Task: estimate the rev-vdW-DF2 result for Sn_{Ti} in L12 TiAl3 (1 in every 8 substituted) (remark: doubtful: it includes the strain energy of another functional's geometry).
Answer: substitution energy 3.14 eV

Task: estimate the DFT (LDA) result for Br_{Se} in HgGa4As4Se [R3m, no. 160] (1 in every 4 substituted) (remark: doubtful: it includes the strain energy of another functional's geometry).
Answer: substitution energy 0.00 eV

Q: What does PET-OMat-S (machine-learned potential) give for Pb_{In} (site 2 of 2) in In2Al4N5As [P3m1, no. 156] (1 in every 8 substituted)?
A: The substitution energy is 2.35 eV.

Q: What does hybrid DFT (HSE06) give for Zn substituting for Ga (9-fold site) in YPd6Ga4 [P-6m2] (1 in 12) (remark: doubtful: it includes the strain energy of another functional's geometry)?
A: The substitution energy is 0.69 eV.

Q: What does MS-B86bl give for Sn_{In} in Sc2InC [R-3m, no. 166] (1 in every 7 substituted) (remark: doubtful: it includes the strain energy of another functional's geometry)?
A: The substitution energy is -0.55 eV.

Task: estimate the DFT (LDA) result for Nb_{W} in W3Ru [Pm-3n, no. 223] (1 in every 24 substituted) (remark: doubtful: it includes the strain energy of another functional's geometry).
Answer: substitution energy -0.30 eV

Task: estimate the BLYP result for Cu substituting for Pd (8-fold site) in Ti3Pd4 [R-3] (1 in 16) (remark: doubtful: it includes the strain energy of another functional's geometry).
Answer: substitution energy 0.81 eV

Task: estimate the hybrid DFT (HSE06) result for Pt_{Ru} in TaRuCoZn [F-43m, no. 216] (1 in every 8 substituted).
Answer: substitution energy 0.56 eV

Task: estimate the DFT (PBEsol) result for Ag substituting for Cr in C11b Cr2Al [I4/mmm] (1 in 18).
Answer: substitution energy 1.40 eV

Q: What does DFT (r2SCAN) give for Au_{W} in α-WO3 [P4/ncc, no. 130] (1 in every 8 substituted)?
A: The substitution energy is 13.08 eV.

Q: What does hybrid DFT (HSE06) give for I_{Se} in Rh2AgSe4 [I41/amd, no. 141] (1 in every 16 substituted)?
A: The substitution energy is 0.03 eV.

Q: What does MACE-MPA-0 (machine-learned potential) give for Bi_{Ge} (4-fold site) in Ge3N4 [I41/amd, no. 141] (1 in every 12 substituted)?
A: The substitution energy is 2.44 eV.

Q: What does DFT (PBEsol) give for As_{Ge} (site 4 of 9) in SnGe9Si2 [Cm, no. 8] (1 in every 27 substituted) (remark: doubtful)?
A: The substitution energy is 0.48 eV.

Q: What does hybrid DFT (HSE06) give for Zn_{Ga} (next to 8 Ga, 2 La and 2 Sc) in LaScGa6 [P4/mmm, no. 123] (1 in every 24 substituted)?
A: The substitution energy is 0.29 eV.

Task: estimate the SOGGA result for Al_{Ni} (site 1 of 2) in HfTaNi6 [P-6m2, no. 187] (1 in every 18 substituted).
Answer: substitution energy 0.52 eV

Q: What does hybrid DFT (HSE06) give for Zr_{Hf} (site 2 of 2) in Hf4GaSnN2 [P-6m2, no. 187] (1 in every 16 substituted)?
A: The substitution energy is -0.20 eV.